DFT results

Sr2Pt4AgGa3 [P-4m2, tetragonal] was studied in r²SCAN, where its unscreened plasma energy of free electrons equals 3.84 eV, its least unscreened plasma energy over polarisations equals 3.65 eV, its lowest plasmon equals 12.50 eV, its plasmonic quality −ε1/ε2 at 633 nm equals 0.48, its sunlight absorbed by an opaque piece equals 37 % and its daylight through a 10 nm film equals 33 %.
Within r²SCAN, Ti2AuAl3 [P6_3/mmc, hexagonal] is found to have a unscreened plasma energy of free electrons of 2.91 eV, a least unscreened plasma energy over polarisations of 2.32 eV, a lowest plasmon of 17.67 eV, a sunlight absorbed by an opaque piece of 45 %, a daylight through a 10 nm film of 24 % and a width of hyperbolic range of 0.00 eV.